Calculated properties

| Formula | Space group | Functional | Result | measured |
|---|---|---|---|---|
| Sr2NiSn2 | C2/m | r²SCAN | mean Bader charge (Sr) 1.32 e; mean Bader charge (Ni) -0.71 e; mean Bader charge (Sn) -0.97 e | - |
| L12 Pd3Pt | - | r²SCAN | plasma frequency 7.02 eV; rms Fermi velocity 4.56 ×10⁵ m/s; resistivity times mean free path 5.55 ×10⁻¹⁶ Ω m²; spin polarisation of current -9 % | - |
| RbLaCr2O8 | P4/nnc | r²SCAN | distance to the next valence band 0.00 eV | - |
| MgNiPt2 | I4/mmm | r²SCAN | electrons per atom (filled shells, Ni 3d) 8.7; band centre from the Fermi level (filled shells, Ni 3d) -2.20 eV; electrons per atom (filled shells, Pt 5d) 9.2; band centre from the Fermi level (filled shells, Pt 5d) -3.42 eV | - |
| Rh5PdPt6 | Immm | r²SCAN | states at Fermi level with spin-orbit coupling 1.62 per eV per atom | - |
| AlCl3 | C2/m | r²SCAN+rVV10 shifted to the HSE06 gap | refractive index at long wavelengths 1.78; electronic permittivity 3.17; refractive index at 589 nm 1.80; birefringence at long wavelengths 0.030; birefringence at 589 nm 0.033; Abbe number 52 | refractive index = 1.56 (at 589 nm) |
| TlSbO2 | C2/c | r²SCAN+rVV10 | hole density of states mass 2.0 m_e; effective density of valence states at 300 K 7e+19 per cm³; distance to the next valence band 1.19 eV | - |
| BaAg2Te2 | P-1 | r²SCAN+rVV10 | hole mass (at 23° from the normal to the ac plane) 0.42 m_e; hole mass (at 20° from c) 1.1 m_e; hole mass (at 15° from a) 1.1 m_e | - |
| NaBiSn2S4 | Fmm2 | r²SCAN | sunlight absorbed by an opaque piece 58 %; daylight through a 10 nm film 28 %; width of hyperbolic range 0.00 eV; mean interband ε2 from 800 to 2500 nm 6.7 | - |
| Rb2InWF6 | Fm-3m | r²SCAN+U | energy above hull 173 meV/atom; density 4.90 g/cm³ | - |
| bcc Fe | - | r²SCAN | bulk modulus 177 GPa | bulk modulus = 160 GPa (approximate value) |
| BaCaMgAsP | Cmc21 | r²SCAN+rVV10 | gap slope with pressure -71.0 meV/GPa; calculated gap slope with log volume 3.11 eV; calculated least direct gap slope with log volume 2.75 eV; hydrostatic bulk modulus 43.8 GPa | - |
| Sr12Ag6Al | Im-3 | r²SCAN | mean Bader charge (Sr) 1.10 e; mean Bader charge (Ag) -1.55 e; mean Bader charge (Al) -2.84 e | - |
| RbAg2IrCl8 | P-1 | r²SCAN+rVV10 | magnetisation 0.078 T; spin polarisation at Fermi level -77 % | - |
| Sr3Ca2YTe6 | C2/m | r²SCAN+rVV10 | nearest neighbours (Y–Te) 3.12 Å; nearest neighbours (Ca–Te) 3.16 Å; nearest neighbours (Sr–Te) 3.27 Å | - |
| Mn2WGe | Pmmm | r²SCAN + SOC | magnetic anisotropy constant 5.88 MJ/m³; magnetic anisotropy energy 1.0 meV per magnetic atom | - |
| Al4(P2S6)3 | C2 | r²SCAN+rVV10 | elastic constant (C46) -1.8 GPa | - |
| Sc3OsC4 | Immm | r²SCAN | field gradient Vzz (C) 2.23 ×10²¹ V/m²; field gradient's asymmetry (C) 0.58 | - |
| KNaB2Cl8 | R-3 | HSE | calculated least direct gap 7.49 eV; calculated band gap with spin-orbit coupling 7.46 eV | - |
| VWRhIr | I-4m2 | r²SCAN | unscreened plasma energy of free electrons 6.85 eV; least unscreened plasma energy over polarisations 5.91 eV; sunlight absorbed by an opaque piece 36 %; daylight through a 10 nm film 10 %; width of hyperbolic range 0.00 eV; mean interband ε2 from 800 to 2500 nm 22 | - |
| Sr2BiAlO6 | Fm-3m | r²SCAN | distance to the next valence band 0.00 eV | - |
| ZrVPd6 | P4/mmm | r²SCAN | electrons per atom (filled shells, Zr 4d) 2.8; band centre from the Fermi level (filled shells, Zr 4d) -3.27 eV; electrons per atom (filled shells, V 3d) 3.6; band centre from the Fermi level (filled shells, V 3d) -1.82 eV; electrons per atom (filled shells, Pd 4d) 9.3; band centre from the Fermi level (filled shells, Pd 4d) -3.19 eV | - |
| CuGa2AsTe2 | I-4m2 | GW (G0W0@r²SCAN) | quasiparticle weight at valence top 0.72; quasiparticle weight at conduction bottom 0.76 | - |
| ZrTiZn4 | Pmmm | r²SCAN | states at the Fermi level 0.64 per eV per atom | - |
| C16H13NO4 | P-1 | r²SCAN+rVV10 | hole mass (at 11° from [1−1−1]) 3.4 m_e; hole mass (at 15° from [01−1]) 19 m_e; hole mass (at 25° from [101]) 48 m_e | - |
| YPtCuGe2 | I-4m2 | r²SCAN | interband ε2 (0.5 eV) 27; interband ε2 (0.75 eV) 26; interband ε2 (1 eV) 32; interband ε2 (1.25 eV) 17; interband ε2 (1.5 eV) 12; interband ε2 (2 eV) 14 | - |
| Ba2PdAl | R3m | r²SCAN+rVV10 | width of hyperbolic range 0.00 eV; mean interband ε2 from 800 to 2500 nm 28 | - |
| GeTe2O6 | C2/c | r²SCAN | energy above hull 106 meV/atom; cohesive energy 4.05 eV/atom; density 3.70 g/cm³; formation energy with spin-orbit coupling -1.205 eV/atom | - |
| LaAg3Ga | Cmcm | r²SCAN | permittivity at 633 nm (ε1) -8.8; permittivity at 633 nm (ε2) 13 | - |
| MgNiCo3O8 | R-3m | r²SCAN+U | energy above hull 111 meV/atom; density 4.77 g/cm³ | - |
| Sr5SeS4 | C2/m | r²SCAN+rVV10 | hole mass (along b) 0.70 m_e; hole mass (at 4° from [10−1]) 0.98 m_e; hole mass (at 21° from the normal to the ab plane) 1.3 m_e | - |
| PtH2Cl6 | C2/c | r²SCAN+rVV10 | volume 21.7 Å³ per atom | - |